Calculated properties

Crystal & System & Functional & Remark & Result \\
\hline
N diffusion along the Σ19 (116)[1-10] symmetric tilt grain boundary in bcc Mo & - & RPBE & the same calculation in r2SCAN missed its lab check & interstitial N migration energy along [1-10] 0.75 eV; interstitial N migration energy along [33-1] 2.28 eV \\
N diffusion along the coincidence interface of W(001) with TiN(001) & 8:9 supercell match, relative rotation 45°, with the strain (-0.2% and -0.2%) applied to TiN & r2SCAN & this method missed its lab check; an idealized interface & interstitial N migration energy along [010] 2.48 eV; interstitial N migration energy along [-100] 2.48 eV \\